## the reaction tmm* + O* → CH2C(CH)CH2* + OH* on Mo(111), tmm: trimethylenemethane
rev-vdW-DF2 results
remark: this method missed its lab check
ΔE‡ from the separately adsorbed reactants: 1.15 eV

## CCHCHCHO* + O* → CCHCHCO* + OH* on Ru(10-11)
r2SCAN+rVV10//rev-vdW-DF2 results
remark: the same calculation in rev-vdW-DF2 missed its lab check
ΔE‡ from the separately adsorbed reactants: 1.51 eV